DFT results

A neutral Sn vacancy in Mg2SnSiN4 (space group I-4) (32-atom cell, from the pure elements) was studied in DFT-r2SCAN (remark: doubtful: it includes the strain energy of another functional's geometry), where its formation energy E$_{f}$ equals 6.95 eV.

Zn substituting for Si in WSi2 (space group Immm) (under -0.5% of biaxial strain in the (100) plane, 1 in 18) was studied in DFT-PBEsol, where its lattice parameter along the a axis equals 3.186 angstrom, its cell parameter along the b axis equals 3.220 angstrom, its lattice parameter c equals 7.775 angstrom, its mean dopant–neighbour distance over the 10 closest atoms equals 2.618 angstrom and its change in average atomic volume equals 0.207 %.

Within r2SCAN+SOC, a (11$\bar{2}$0)-oriented surface of C1 Ge1 Pb2 (space group R3m) (d$_{slab}$ = 4.9 Å) (remark: doubtful: it includes the strain energy of another functional's geometry) is found to have an E$_{surf}$ of 0.67 J/m².

The (110) surface of beta-Sn (space group I41/amd) (12.4 Å film) was studied in RPBE (remark: doubtful: it includes the strain energy of another functional's geometry), where its E$_{surf}$ equals 0.34 J/m². Experimentally, Sn (I41/amd) has a mean surface energy of 0.685 J/m² (at the melting point).

A (11$\bar{2}$0)-oriented surface of C1 Ga2 S1 (space group R3m) (d$_{slab}$ = 5.3 Å) was studied in DFT-PBE, where its E$_{surf}$ equals 1.07 J/m².

The (110) surface of zinc-blende InSb (space group F-43m) (11.7 Å film) was studied in DFT-PBE, where its ionisation energy equals 4.53 eV. Experimentally, it has an ionisation energy of 4.77 eV (single crystal, (110) face, 300 K, p-type, 5e14 cm-3, photoelectric emission).

Within DFT-PBE, titanium (Ti) (space group P6/mmm) is found to have a DOS near E$_{F}$ (about ±0.4 eV) of 1.106 states/eV per atom.

Zr2PtNi (space group Amm2) was studied in DFT-PBEsol, where its lattice parameter along the a axis equals 4.136 angstrom, its cell parameter along the b axis equals 3.370 angstrom, its lattice parameter c equals 10.08 angstrom, its density equals 10.31 g cm⁻³, its mean NN distance equals 2.696 angstrom and its shortest interatomic distance d$_{min}$ equals 2.680 angstrom.

A 2D sheet of Al2 S1 Se1 (space group P6$_{3}$mc) (2-layer-thick film) was studied in HSE06@PBE (remark: doubtful), where its electron affinity equals 3.94 eV.

Within DFT-PBE, Eu1 Pb1 S2 (space group R$\bar{3}$m) is found to have a lattice parameter along the a axis of 4.214 angstrom and a lattice parameter c of 20.67 angstrom.

Within vdW-DF-cx, F substituting for O in anatase-type SnO2 (space group I41/amd) (1 in 20) is found to have a calculated largest energy gap near the Fermi level of 1.089 eV and a calculated HOMO-LUMO gap of 0.000 eV. Experiment gives SnO2 (phase not stated) a band gap of 3.5 eV (approximate value, undoped n-type).

Within DFT-PBE, a (11$\bar{2}$0)-oriented surface of Hf1 Mo1 N2 (space group P$\bar{6}$m2) (d$_{slab}$ = 4.4 Å) is found to have an ionisation energy of 3.49 eV.

Within BLYP, Sc substituting for Zr (site 1 of 2) in ZrSiC2 (space group P3m1) (1 in 8) (remark: doubtful: it includes the strain energy of another functional's geometry) is found to have a substitution energy E$_{sub}$ of 0.70 eV.

The (11-20) surface of In2GaAs2Sb (space group P3m1) (4.3 Å film) was studied in WC (remark: doubtful: it includes the strain energy of another functional's geometry), where its E$_{surf}$ equals 0.40 J/m².

Within revTPSS, $\mathrm{Sb_{Sn}}$ (next to 4 S and 2 Te) in S3 Sn2 Te1 (space group Ima2) (substitution level 1/8) (remark: doubtful: it includes the strain energy of another functional's geometry) is found to have a substitution energy E$_{sub}$ of 0.75 eV.

The (110) surface of LiH (space group Fm-3m) (12.6 Å film) was studied in rSCAN, where its calculated band gap equals 3.41 eV.